| Formula | Symmetry | Case | experimental value | Functional | Remark | Result |
|---|---|---|---|---|---|---|
| Ni1 O1 | P4_2/mmc, #131 | (101)-oriented surface, 7.3 Å slab | Ni1 O1 (Fm-3m): work function 6.3 eV (photoemission spectroscopy) | RPBE | - | work function 4.9 eV |
| diamond cubic Si | Fd-3m | (001) surface, 4.1 Å film, hydrogen-capped | - | LDA | doubtful: it includes the strain energy of another functional's geometry | surface energy relative to the bulk and H2 molecules 0.335 J/m² |
| InGa2AlO6 | R3 | neutral Ga vacancy (site 1 of 2), 40-atom cell | - | PBEsol | - | net spin moment of the cell 2.998 μB; largest spin moment on one atom 0.344 μB |
| rhombohedral LaOF | - | neutral Cu at an interstitial site, 24-atom cell, μi = μi(pure element) | - | r2SCAN | - | formation energy 4.4 eV |